- L12 TiIr3 (Pm-3m): DFT-LDA density of electronic states g(E) within roughly 0.2 eV on either side of the Fermi level 0.695 states/eV per atom, average electron speed at the Fermi level 4.812 10⁵ m/s
- Ti6RuAlC4 (P-6m2), neutral C vacancy (site 2 of 2), 48-atom cell, from the pure elements: PET-OMAD-S (machine-learned potential) formation energy E_f 1.77 eV
- HfPb5BaO8 (No. 71): SevenNet-0 (machine-learned potential) isotropic shear modulus μ (Hill approximation) 32.56 GPa, polycrystalline Young's modulus (Hill) 86.12 GPa, highest zone-center phonon frequency of the computed cell 540.8 1/cm, ν_H 0.322, aggregate compressional wave velocity V_P 3.804 km/s, speed of sound (shear waves, polycrystal) 1.947 km/s
- ZrSc2O (No. 194), (10-10)-oriented surface, slab thickness = 13.6 Å: SevenNet-l3i5 (machine-learned potential) surface energy per unit area 0.51 J/m²